Computed values

Ga₂PSb (space group P3m1), Ga(P)× center, 36 atoms per supercell | PBE+D3(BJ) | D(E) averaged from about 0.4 eV below to about 0.4 eV above E_F 0.176 states/eV per atom
Hf₂AgN₃(112̄0) surface (space group R3̄m), 6.5 Å thick film | DFT (PBEsol) | E_vac − E_VBM 4.43 eV
PtMnAs(110) surface (space group F4̄3m), 6.3 Å thick film | DFT (PBEsol) | average nearest-neighbor distance 2.524 Å | vertical distance between the film's topmost and bottommost nuclei 4.355 Å | shortest interatomic distance d_min 2.474 Å
pyrite PdSe₂, Se(Pd)× center, 24 atoms per supercell | DFT (PBEsol) | D(E) averaged from about 0.4 eV below to about 0.4 eV above E_F 0.542 states/eV per atom
SnGe₅C₆ (space group P31m) | DFT (PBEsol) | m_h* (harmonic average over directions) 0.439 m_0 | Hill-averaged shear modulus G_H 138.9 GPa | VRH Young's modulus 329.9 GPa | maximum zone-centre phonon frequency ω_max of the modelled cell 749.9 1/cm | mixing enthalpy with respect to P63mc SnC and P63mc GeC 20.54 meV atom⁻¹ | ν_VRH 0.187
Al2B3N5 (space group Cm), neutral N vacancy (site 1 of 5), 30-atom cell | HSEsol | calculated largest E_g near the Fermi energy 2.501 eV | calculated E_gap (HOMO-LUMO) 0.000 eV
Li5ScN2Te (space group P4/mmm) | DFT-LDA | a-axis lattice constant 4.081 Å | c 7.961 Å
MoWS₂Se₂, Cl(Se) center in a sheet, with 8.33% chlorine and +2.25% equibiaxial strain in the sheet plane | DFT (PBEsol) (remark: doubtful) | work function 4.16 eV
HfTa2ZrNbC5 (space group Imm2), (010) surface, 4.5 Å film | DFT (PBEsol) | average nearest-neighbor distance 2.179 Å | vertical distance between the film's topmost and bottommost nuclei 2.487 Å | shortest interatomic distance d_min 2.096 Å
AlTaTiC(112̄0) surface (space group P3̄m1), 4.6 Å thick film | DFT (PBE) | work function 3.78 eV
Al₁₀MoTi (space group P312), Ti(Al)× center (site 4 of 5), 36 atoms per supercell, pure elements as reference | DFT-LDA (remark: doubtful: it includes the strain energy of another functional's geometry) | ΔE_f -0.79 eV
Ge₃Si (space group P3m1), As(Ge) center (site 4 of 6), doped with 16.7% arsenic | GFN1-xTB (tight binding) | calculated E_gap (HOMO-LUMO) 0.000 eV